Simulation summary

Calculations on the Cs<sub>2</sub>SnCl<sub>4</sub>Br<sub>2</sub> (100) surface (I4/mmm) (11.3 Å thick layer) with HSE06 yield an ionization energy of 7.73 eV. With r2SCAN, we obtain for the K<sub>2</sub>CdGeSe<sub>4</sub> (001) surface (I-42m) (13.6 Å thick layer) an ionization energy of 5.58 eV. Calculations on the MgGeN<sub>2</sub> (110) surface (I-42d) (10.0 Å thick layer) with HSE06 yield an ionization energy of 6.09 eV. With MS0, we obtain for the GaBP<sub>2</sub> (11-20) surface (P3m1) (3.5 Å thick layer) an ionization energy of 5.74 eV. Calculations on the NaSnF<sub>2</sub>Cl (010) surface (P2<sub>1</sub>/m) (9.9 Å thick layer) with LDA yield an ionization energy of 5.99 eV. With HSE06, we obtain for the Cd<sub>2</sub>Zn<sub>3</sub>S<sub>5</sub> (100) surface (C2) (17.6 Å thick layer) an ionization energy of 6.28 eV. Calculations on the PbZrF<sub>6</sub> (110) surface (Cmme) (6.2 Å thick layer) with PBEsol yield an ionization energy of 8.13 eV. Calculations on the MgTiO<sub>3</sub> (100) surface (P-1) (10.0 Å thick layer) with PBEsol+U yield an ionization energy of 5.31 eV. Calculations on the VAlO<sub>3</sub> (100) surface (P2<sub>1</sub>/m) (19.6 Å thick layer) with vdW-DF2 (remark: not the ground state) yield an ionization energy of 5.00 eV. Calculations on the In<sub>4</sub>AlPAs<sub>4</sub> (100) surface (I-4m2) (6.3 Å thick layer) with LDA yield an ionization energy of 5.22 eV. Calculations on the HfTi<sub>2</sub>SiC<sub>4</sub> (11-20) surface (P3m1) (5.0 Å thick layer) with HSE06 yield an ionization energy of 4.19 eV. With r2SCAN, we obtain for the Cs<sub>2</sub>Ga<sub>2</sub>As<sub>2</sub>O (110) surface (C2/m) (11.4 Å thick layer) an ionization energy of 3.08 eV. Calculations on the (100) surface of Ca2CdAsSb (Cmc21) (4.4 Å film) with HSE06 yield an ionization energy of 3.93 eV. With HISS+SOC, we obtain for the (100) surface of RuPS (P21/c) (10.7 Å film) an ionization energy of 5.83 eV. With PBEsol, we obtain for Cl incorporated on the F sublattice (2-fold site) in a sheet of PtOF<sub>2</sub> (substitution level 1/16) (remark: doubtful: the cell isn't fully relaxed) an ionization energy of 8.21 eV. Calculations on a neutral vacant O site in a sheet of CaO<sub>4</sub>Cl<sub>2</sub> (28 atoms per supercell) with HISS (remark: doubtful) yield an ionization energy of 6.19 eV. Calculations on a two-dimensional structure of Te<sub>2</sub>As<sub>2</sub>S (R-3m) (3-layer) with HSE06+D3 yield an ionization energy of 5.04 eV. Calculations on a neutral vacant O site (6-fold site) in a sheet of H<sub>2</sub>Cd<sub>2</sub>O<sub>3</sub> (28 atoms per supercell) with HISS yield an ionization energy of 2.27 eV. Calculations on a two-dimensional structure of Hf<sub>4</sub>ZrS<sub>4</sub>Se<sub>6</sub> (Cm) (2-layer) with rVV10 yield an ionization energy of 5.87 eV. With r2SCAN+D3(BJ), we obtain for a two-dimensional structure of InSb<sub>3</sub>S<sub>6</sub> (Cmc2<sub>1</sub>) (1L nanosheet) an ionization energy of 6.10 eV. With MVS, we obtain for the Mg<sub>3</sub>BN<sub>3</sub> (0001) surface (P6<sub>3</sub>/m) (6.7 Å thick layer) an ionization energy of 5.18 eV. With r2SCAN+D3(BJ), we obtain for a two-dimensional structure of Hf<sub>2</sub>Pt<sub>2</sub>S<sub>3</sub>Se<sub>5</sub> (Cm) (1L nanosheet) (remark: doubtful) an ionization energy of 5.78 eV. Calculations on the Ga<sub>3</sub>AlN<sub>4</sub> (010) surface (Cm) (4.7 Å thick layer) with PBEsol yield an ionization energy of 5.58 eV. Calculations on a neutral vacant Br site (next to 3 Ge) in a sheet of PbGe<sub>2</sub>Br<sub>6</sub> (27 atoms per supercell) with HISS yield an ionization energy of 5.15 eV. Calculations on the (010) surface of Cs2PbSbH (P21/m) (11.6 Å film) with r2SCAN yield an ionization energy of 2.64 eV. With HSE12, we obtain for the CaV<sub>2</sub>O<sub>6</sub> (010) surface (C2/c) (9.8 Å thick layer) an ionization energy of 9.29 eV. With HISS, we obtain for the Rb<sub>2</sub>VCl<sub>3</sub>F (100) surface (Immm) (6.3 Å thick layer) (remark: not the ground state) an ionization energy of 4.71 eV. Calculations on a two-dimensional structure of ZrTeS<sub>4</sub> (P2/m) (2-layer) with r2SCAN+rVV10 yield an ionization energy of 6.17 eV. Calculations on a (100) film of Cs2MoOF5 (about 10 Å thick ({110} on the underlying cubic axes), with Br for the outermost F) with PBEsol yield an ionization energy of 5.01 eV. With HSE06, we obtain for the CdZn<sub>4</sub>Se<sub>4</sub>Te (010) surface (Imm2) (6.2 Å thick layer) an ionization energy of 5.46 eV. Calculations on the Li<sub>4</sub>SSe (101) surface (P4/mmm) (13.4 Å thick layer) with LDA yield an ionization energy of 4.73 eV. With LDA, we obtain for the KGeO<sub>6</sub>I (11-20) surface (P312) (7.6 Å thick layer) an ionization energy of 6.78 eV.